{"compound": "AlCl adsorbed on Al-terminated Al3Ti(110)", "method": "rev-vdW-DF2", "remark": "this method missed its lab check", "adsorption energy E_ads (negative = bound) [eV]": -2.07, "formation energy (reference species: Al(s), HCl(g), H2(g)) [eV]": -1.68}
{"compound": "graphite(0001)", "system": "one impact of a neutral 5 eV Ar atom, incident at 60° from the normal, on a line that passes 1.79 Å from C at the top and 1.37 Å from C at the top, slab at 0 K", "method": "RPBE molecular dynamics", "remark": "not checked against measurements; the slab relaxed to another structure in this functional; one trajectory, not a mean", "final count N_broken of broken slab bonds": 0.00}